{"formula": "Ru3RhAl4", "sg": "P4/mmm, no. 123", "xc": "MACE-MPA-0 (machine-learned potential)", "Voigt–Reuss–Hill shear modulus [GPa]": 124.8, "Hill-averaged Young's modulus [GPa]": 308.7, "elastic constant C11 [GPa]": 368.9, "elastic constant C12 [GPa]": 110.3, "elastic constant C13 [GPa]": 104.5, "elastic constant C33 [GPa]": 383.1}
{"formula": "Ga6SbAs5", "sg": "P31m, no. 157", "xc": "PET-MAD-S 1.6 (machine-learned potential)", "Voigt–Reuss–Hill shear modulus [GPa]": 39.16, "Hill-averaged Young's modulus [GPa]": 96.76, "elastic constant C11 [GPa]": 118.2, "elastic constant C12 [GPa]": 39.28, "elastic constant C13 [GPa]": 23.63, "elastic constant C33 [GPa]": 139.6}
{"formula": "Ba2N2F", "sg": "C2/c, no. 15", "xc": "PET-MAD-S 1.6 (machine-learned potential)", "Voigt–Reuss–Hill shear modulus [GPa]": 11.91, "Hill-averaged Young's modulus [GPa]": 31.25, "VRH Poisson's ratio": 0.312, "longitudinal acoustic velocity (polycrystalline average) [km s⁻¹]": 2.951, "shear sound speed (polycrystalline) [km s⁻¹]": 1.543, "elastic Debye temperature θ_D [K]": 185.2}
{"formula": "Mg2MnNi3", "sg": "P6_3/mmc, no. 194", "xc": "PET-OMat-S (machine-learned potential)", "Voigt–Reuss–Hill shear modulus [GPa]": 60.62, "Hill-averaged Young's modulus [GPa]": 147.2, "elastic constant C11 [GPa]": 172.0, "elastic constant C12 [GPa]": 31.40, "elastic constant C13 [GPa]": 39.80, "elastic constant C33 [GPa]": 209.8}
{"formula": "Ir2CuAl4", "sg": "R-3m", "xc": "MACE-MPA-0 (machine-learned potential)", "Voigt–Reuss–Hill shear modulus [GPa]": 55.63, "Hill-averaged Young's modulus [GPa]": 149.9, "elastic constant C11 [GPa]": 273.2, "elastic constant C12 [GPa]": 129.4, "elastic constant C13 [GPa]": 105.1, "elastic constant C33 [GPa]": 250.9}
{"formula": "FePt4Ni4", "sg": "I4/mmm, no. 139", "xc": "MACE-MPA-0 (machine-learned potential)", "Voigt–Reuss–Hill shear modulus [GPa]": 89.34, "Hill-averaged Young's modulus [GPa]": 236.8, "elastic constant C11 [GPa]": 346.1, "elastic constant C12 [GPa]": 141.0, "elastic constant C13 [GPa]": 187.5, "elastic constant C33 [GPa]": 310.3}
{"formula": "Sc2Sb2Se3S3", "sg": "Pm, no. 6", "xc": "PET-OMat-S+D3(BJ) (machine-learned potential)", "Voigt–Reuss–Hill shear modulus [GPa]": 18.49, "Hill-averaged Young's modulus [GPa]": 47.62, "maximum zone-centre phonon frequency ω_max of the modelled cell [cm^-1]": 299.1, "ScSbSe3–ScSbS3 mixing energy (P21/m endmembers as reference) [meV atom⁻¹]": 9.160, "VRH Poisson's ratio": 0.287}
{"formula": "MoNi9Al2", "sg": "P4/mmm, no. 123", "xc": "MACE-MPA-0 (machine-learned potential)", "Voigt–Reuss–Hill shear modulus [GPa]": 97.55, "Hill-averaged Young's modulus [GPa]": 251.3, "elastic constant C11 [GPa]": 273.7, "elastic constant C12 [GPa]": 157.1, "elastic constant C13 [GPa]": 155.1, "elastic constant C33 [GPa]": 295.9}
{"formula": "Ga7N2P5", "sg": "I-4m2, no. 119", "xc": "PBEsol", "Voigt–Reuss–Hill shear modulus [GPa]": 59.06, "Hill-averaged Young's modulus [GPa]": 148.5, "elastic constant C11 [GPa]": 195.3, "elastic constant C12 [GPa]": 41.65}
{"formula": "ZrRuCoGa", "sg": "F-43m", "xc": "PET-OMat-S (machine-learned potential)", "Voigt–Reuss–Hill shear modulus [GPa]": 79.54, "Hill-averaged Young's modulus [GPa]": 207.8, "elastic constant C11 [GPa]": 278.8, "elastic constant C12 [GPa]": 129.0, "elastic constant C44 [GPa]": 82.80, "VRH Poisson's ratio": 0.306}
{"formula": "Mn6Fe3CoNi2", "sg": "Cm", "xc": "MEAM (force field)", "Voigt–Reuss–Hill shear modulus [GPa]": 49.86, "Hill-averaged Young's modulus [GPa]": 135.5, "maximum zone-centre phonon frequency ω_max of the modelled cell [cm^-1]": 258.3, "Mn2FeNi–Mn2FeCo mixing energy (Cm endmembers as reference) [meV atom⁻¹]": 0.296, "VRH Poisson's ratio": 0.359, "longitudinal acoustic velocity (polycrystalline average) [km s⁻¹]": 5.366}
{"formula": "Pb2Sn2S3Se", "sg": "R-3m, no. 166", "xc": "PBEsol", "Voigt–Reuss–Hill shear modulus [GPa]": 32.77, "Hill-averaged Young's modulus [GPa]": 82.94, "elastic constant C11 [GPa]": 100.2, "elastic constant C12 [GPa]": 30.44, "elastic constant C13 [GPa]": 46.02, "elastic constant C33 [GPa]": 85.37}